First-principles data

transition-state theory on r2SCAN+rVV10 run on amorphous Si3N4, surface groups: 4.3 NH2/nm² + 4.3 NH/nm², reaction N-H* + WF6 → N-WF5* + HF at a full inhibitor layer of acetylacetone (enol) (bound by Hacac + NH2* → C5H7O2* + NH3; 3.4 per nm²), 1.16 nm² slab cell, gas phase at 10 Pa (remark: not checked against measurements; a structure isn't fully relaxed; from a constrained structure, not a true saddle; its edge-sharing tetrahedra may be unusually reactive; one patch of a glass that a learned potential made; the slab has a lower form; with estimated vibrations) finished: log10 of the attempt frequency for reaction from the adsorbed state in s⁻¹ at 400 °C = 12.7, base-10 logarithm of the unimolecular rate constant from the adsorbed state in s⁻¹ at 400 °C = -14.2
transition-state theory on r2SCAN+rVV10 run on bare Ru(0001) slab, reaction [C7H5O]* + Ru(tmm)(CO)3 → [C7H5O]Ru(tmm)(CO)2* + CO (Ru(tmm)(CO)3 = tricarbonyl(trimethylenemethane)ruthenium) at a full inhibitor layer of benzaldehyde (bound by benzaldehyde → C7H5O* + ½ H2; 2.5 per nm²), less one molecule per cell,, 1.57 nm² slab cell, gas phase at 10 Pa (remark: not checked against measurements; with estimated vibrations) finished: log10 of the attempt frequency for reaction from the adsorbed state in s⁻¹ at 250 °C = 12.5, base-10 logarithm of the unimolecular rate constant from the adsorbed state in s⁻¹ at 250 °C = -3.5
transition-state theory on r2SCAN+rVV10 run on amorphous SiO2 with 4.1 OH per nm², reaction O-H* + RuO4 → O-RuO3(OH)* at a full inhibitor layer of 1,2,4-triazole (bound by triazole + OH* → C2H2N3* + H2O; 3.4 per nm²), less one molecule per cell,, 1.45 nm² cell, gas at 10 Pa (remark: not checked against measurements; one patch of a glass that a learned potential made; the slab has a lower form; with estimated vibrations) finished: log10 of the attempt frequency for reaction from the adsorbed state in s⁻¹ at 250 °C = 11.2, base-10 logarithm of the unimolecular rate constant from the adsorbed state in s⁻¹ at 250 °C = -0.9
transition-state theory on r2SCAN+rVV10 run on clean TiN (100) facet, reaction [C4H9O3P]H* + Mo(NtBu)2(NMe2)2 → [C4H9O3P]Mo(NtBu)2(NMe2)* + HNMe2 (Mo(NtBu)2(NMe2)2 = bis(tert-butylimido)bis(dimethylamido)molybdenum) at a full inhibitor layer of butylphosphonic acid (bound by BuPO3H2 → PC4H10O3* + ½ H2; 5.6 per nm²), 1.78 nm² slab cell, gas phase at 10 Pa (remark: not checked against measurements; from a constrained structure, not a true saddle; its electronic state is in doubt; with estimated vibrations) finished: log10 of the attempt frequency for reaction from the adsorbed state in s⁻¹ at 250 °C = 8.6, base-10 logarithm of the unimolecular rate constant from the adsorbed state in s⁻¹ at 250 °C = -78.5
transition-state theory on r2SCAN+rVV10 run on bare W(110) slab, reaction [C4H7O]* + Mo(PhEt)2 → [C4H7O]Mo(PhEt)* + PhEt (Mo(PhEt)2 = bis(ethylbenzene)molybdenum) at a full inhibitor layer of butanal (bound by butanal → C4H7O* + ½ H2; 4.0 per nm²), less one molecule per cell,, 1.48 nm² slab cell, gas phase at 10 Pa (remark: not checked against measurements; from a constrained structure, not a true saddle; the true top may be higher; with estimated vibrations) finished: log10 of the attempt frequency for reaction from the adsorbed state in s⁻¹ at 250 °C = 11.6, base-10 logarithm of the unimolecular rate constant from the adsorbed state in s⁻¹ at 250 °C = -0.4
transition-state theory on r2SCAN+rVV10 run on amorphous HfO2 with 6.7 OH per 100 Å² of surface, reaction [C2F3O2]* + HfCl4 → Cl* + [C2F3O2]HfCl3* at a full inhibitor layer of CF3COOH (bound by CF3COOH + OH* → C2O2F3* + H2O; 4.2 per nm²), less one molecule per cell,, 1.19 nm² slab cell, gas phase at 10 Pa (remark: not checked against measurements; an unconfirmed saddle; one patch of a glass that a learned potential made; with estimated vibrations) finished: log10 of the attempt frequency for reaction from the adsorbed state in s⁻¹ at 250 °C = 13.1, base-10 logarithm of the unimolecular rate constant from the adsorbed state in s⁻¹ at 250 °C = 6.2
transition-state theory on r2SCAN+rVV10 run on amorphous Al2O3 with 7.2 OH per 100 Å² of surface, reaction O-H* + Ru(EtCp)2 → O-Ru(EtCp)* + EtCpH (Ru(EtCp)2 = bis(ethylcyclopentadienyl)ruthenium) at a full inhibitor layer of acetic acid (bound by AcOH + OH* → C2H3O2* + H2O; 5.4 per nm²), 1.11 nm² slab cell, gas phase at 10 Pa (remark: not checked against measurements; crowded by its periodic images; from a constrained structure, not a true saddle; one patch of a glass that a learned potential made; the reference layer relaxed to a lower form; the slab has a lower form; with estimated vibrations) finished: log10 of the attempt frequency for reaction from the adsorbed state in s⁻¹ at 250 °C = 11.9, base-10 logarithm of the unimolecular rate constant from the adsorbed state in s⁻¹ at 250 °C = -48.1
transition-state theory on r2SCAN+rVV10 run on bare Cu(111), reaction [C4H9S]* + HfCp2Cl2 → Cl* + [C4H9S]Hf(C5H5)2Cl (HfCp2Cl2 = dichlorobis(cyclopentadienyl)hafnium) at a full inhibitor layer of butanethiol (bound by BuSH → C4H9S* + ½ H2; 6.1 per nm²), less one molecule per cell,, 1.48 nm² cell, gas at 10 Pa (remark: not checked against measurements; an inhibitor lifts off the surface, over an unknown barrier; from a constrained structure, not a true saddle; with estimated vibrations) finished: log10 of the attempt frequency for reaction from the adsorbed state in s⁻¹ at 250 °C = 12.6, base-10 logarithm of the unimolecular rate constant from the adsorbed state in s⁻¹ at 250 °C = -18.5
transition-state theory on r2SCAN+rVV10 run on bare Mo(110) slab, reaction MoO2Br2 → MoO2Br* + Br* at a full inhibitor layer of acetylacetone (enol) (bound by Hacac → C5H7O2* + ½ H2; 3.3 per nm²), 1.54 nm² slab cell, gas phase at 10 Pa (remark: not checked against measurements; from a constrained structure, not a true saddle; the adsorbed precursor is ionized, so this holds only at about one per cell; the inhibitors move aside, over an unknown barrier; the top may be a constrained point on the way into the layer; with estimated vibrations) finished: log10 of the attempt frequency for reaction from the adsorbed state in s⁻¹ at 400 °C = 12.2, base-10 logarithm of the unimolecular rate constant from the adsorbed state in s⁻¹ at 400 °C = -2.2
transition-state theory on r2SCAN+rVV10 run on bare Co(0001) slab, reaction Ru(tmm)(CO)3 → Ru(tmm)(CO)2* + CO* (Ru(tmm)(CO)3 = tricarbonyl(trimethylenemethane)ruthenium) at a full inhibitor layer of ethanol (bound by EtOH → C2H5O* + ½ H2; 5.4 per nm²), 1.47 nm² slab cell, gas phase at 10 Pa (remark: not checked against measurements; from a constrained structure, not a true saddle; the inhibitors move aside, over an unknown barrier; the top may be a constrained point on the way into the layer; with estimated vibrations) finished: log10 of the attempt frequency for reaction from the adsorbed state in s⁻¹ at 250 °C = 12.6, base-10 logarithm of the unimolecular rate constant from the adsorbed state in s⁻¹ at 250 °C = -1.0
transition-state theory on r2SCAN+rVV10 run on clean NiAl (110) facet, reaction MoO2Cl2 → MoOCl2* + O*, 0.92 nm² slab cell, gas phase at 10 Pa (remark: this method missed its lab check on sticking probabilities; a structure isn't fully relaxed; other bonds change too; with estimated vibrations) finished: log10 of the attempt frequency for reaction from the adsorbed state in s⁻¹ at 250 °C = 13.0, base-10 logarithm of the unimolecular rate constant from the adsorbed state in s⁻¹ at 250 °C = 7.2
transition-state theory on r2SCAN+rVV10 run on hydroxylated m-ZrO2(-111) surface (4.5 bridging OH/nm²), reaction O-H* + HfCl4 → O-HfCl3* + HCl at a full inhibitor layer of butylphosphonic acid (bound by BuPO3H2 + OH* → PC4H10O3* + H2O; 4.5 per nm²), 1.33 nm² slab cell, gas phase at 10 Pa (remark: not checked against measurements; from a constrained structure, not a true saddle; the reference layer relaxed to a lower form; with estimated vibrations) finished: log10 of the attempt frequency for reaction from the adsorbed state in s⁻¹ at 250 °C = 13.1, base-10 logarithm of the unimolecular rate constant from the adsorbed state in s⁻¹ at 250 °C = -33.0